DFT (PBEsol) predicts that monoclinic Nb2VSe4 (C2/m, monoclinic) (remark: not the ground state) has a net moment of 0.30 μB per atom.
DFT (PBEsol) predicts that a film, in (001) orientation, of Mn2Zn5 (~10 Å thick ({11-23} of the parent hexagonal lattice), outermost Mn replaced by Ni) has a net moment of 0.57 μB per atom.
HSE06 hybrid DFT predicts that the (110) surface of Y2CoAg (P4/mmm) (4.7 Å film) has a net moment of 0.21 μB per atom.
r2SCAN+D3(BJ) predicts that a rhombohedral Ti6WO12(10-11) slab (R-3, rhombohedral) (11.3 Å slab) has a net moment of 0.11 μB per atom.
PBEsol+SOC predicts that an orthorhombic Co4Ni3(110) slab (Immm, orthorhombic) (4.0 Å slab) has a net moment of 1.29 μB per atom.
r2SCAN+rVV10 gives a monoclinic LiLa2ReO6(010) slab (P21/c, monoclinic) (8.5 Å slab) a net moment of 0.20 μB per atom.
r2SCAN meta-GGA gives orthorhombic MnFeCo20Ni2 (Amm2, orthorhombic) (remark: doubtful: the result may owe much to the strain of another method's geometry) a net moment of 1.75 μB per atom.
HISS gives the (11-20) surface of KGdS2 (R-3m) (4.0 Å film) a net moment of 1.75 μB per atom.